{"formula": "KPtGa6", "sg": "P4/nmm", "case": "(201) surface", "xc": "r²SCAN", "γ_surf [J m-2]": 0.76}
{"formula": "CuAsTe", "sg": "P2_13", "xc": "r²SCAN", "total magnetic moment per atom [Bohr magnetons per atom]": 0.00}
{"formula": "Ti8GaGe2As", "sg": "Pmm2", "case": "no spin", "xc": "r²SCAN", "V/N [Å3/atom]": 15.6}
{"formula": "SrTh3RuS3", "sg": "P4/mmm", "xc": "r²SCAN+rVV10", "ρ_calc [g/cm³]": 8.34, "E_hull (compound itself excluded from the hull) [meV atom⁻¹]": 79, "cohesion energy [eV atom⁻¹]": 6.33, "electronic DOS g(E_F) [per eV per atom]": 0.63}
{"formula": "NiV2O6", "sg": "C2/m", "xc": "r²SCAN+U+rVV10", "calculated band gap [eV]": 2.52}
{"formula": "Sr7CuPd8F48", "sg": "P-1", "xc": "a learned potential, on a structure that the potential relaxed and DFT didn't", "volume after relaxation with a machine-learning interatomic potential instead of DFT [Å3/atom]": 14.06, "formation energy from a machine-learning potential on its own relaxed structure without DFT relaxation [eV atom⁻¹]": -2.288, "MLIP energy above competing phases (MLIP-relaxed structure, no DFT relaxation) [meV atom⁻¹]": 35}
{"formula": "Ag3AsSe4", "sg": "I-42m", "xc": "HSE06", "calculated direct gap E_g^dir [eV]": 0.62, "calculated band gap including spin-orbit coupling [eV]": 0.53}
{"formula": "PdInSe2", "sg": "R-3m", "case": "(01-12) surface, slab: large", "xc": "RPBE", "ΔE_H (RPBE) [eV]": 0.52, "OOH adsorption energy (RPBE) [eV]": 3.44, "difference in adsorption energy (H minus OOH) calculated with the RPBE functional [eV]": -2.92}